Computed values

transition-state theory on HSE06-D3(BJ)//r2SCAN+rVV10 run on a-SiO2 slab with 4.1 surface OH per nm², methoxo(methyl)bis(methylcyclopentadienyl)hafnium adsorbed on a full inhibitor layer of bis(dimethylamino)dimethylsilane (bound by SiMe2(NMe2)2 + H* → SiC4H12N* + C2H7N; 2.1 per nm²), less one molecule per cell,, lateral cell area 1.45 nm², under 10 Pa of gas (remark: not checked against measurements; one patch of a glass that a learned potential made; the reference layer relaxed to a lower form; the slab has a lower form; with estimated vibrations) finished: log10 of the equilibrium fractional coverage by the intact molecule at 250 °C, ignoring reactions = -5.9